DFT results

compound  space group  case  experiment  method  remark  result
(100)-oriented Sn2Ir2Ce surface  P4/nmm  4.4 Å film  -  PBEsol  -  density of states within about 0.2 eV of the Fermi level 1.917 states/eV per atom; spin polarisation near the Fermi level 37.67 %; largest spin moment on one atom 0.205 μB
(0001)-oriented ZnLi2Si surface  P6_3/mmc  4.1 Å film  -  r2SCAN+D3(BJ)  doubtful: it includes the strain energy of another functional's geometry  surface energy 0.59 J/m2
InAl4As3Sb2  C2  -  -  r2SCAN  -  volume 26.3 Å³/atom
wurtzite-stannite CdCu2SiS4  -  Ge substituting for Si (Ge_Si), 1 in 4  undoped CdCu2SiS4 (wurtz-stannite, Pmn21): band gap 2.45 eV (300 K, indirect)  r2SCAN0  -  calculated widest gap near the Fermi level 3.166 eV; calculated gap between filled and empty levels 3.166 eV
(010)-oriented Ga3NP2 surface  Imm2  21.9 Å film  -  LDA  -  ionization energy 5.35 eV
Zr8N3O2  C2/m  (110) surface, 11.0 Å film  -  rVV10  -  calculated band gap 0.00 eV
minium (Pb3O4)  -  P substituting for Pb (P_Pb) (3-fold site), 1 in 12  -  r2SCAN+rVV10  -  substitution energy -0.44 eV
CaPS3  R-3  -  -  rVV10  -  energy of formation -1.16 eV/atom
Pb4SSe3  C2/m  -  -  r2SCAN  doubtful  hole mass (harmonic mean over directions) 0.140 m_e
Ti3Te5  P-1  neutral Ti vacancy defect (Vac_Ti) (site 3 of 4), 32-atom cell  -  HSE06  -  density of states within about 0.4 eV of the Fermi level 0.425 states/eV per atom
(100)-oriented Au2YbSi2 surface  I4/mmm  8.5 Å film  -  PBEsol  doubtful  density of states within about 0.2 eV of the Fermi level 1.325 states/eV per atom
Pt6Y2Si  R-3m  -  -  HSE06  doubtful: it includes the strain energy of another functional's geometry  energy of formation -1.27 eV/atom
Ni3Ti-type Pd3Ti  -  -  -  WC  doubtful: the average over energy may be far from the value at the Fermi level itself, and can even change the other way  density of states within about 0.4 eV of the Fermi level 0.492 states/eV per atom
YPd6Al  P4/mmm  neutral Y vacancy, 32-atom cell, from the pure elements  -  HSE06  doubtful: it includes the strain energy of another functional's geometry  defect formation energy 5.81 eV
HfZrTa2Te8  P-3m1  I substituting for Te (site 1 of 4), 1 in 24  -  SG4  -  density of states within about 0.4 eV of the Fermi level 0.499 states/eV per atom
YLa4Se5  I4/mmm  -  -  vdW-DF2  doubtful: it includes the strain energy of another functional's geometry  energy of formation -1.88 eV/atom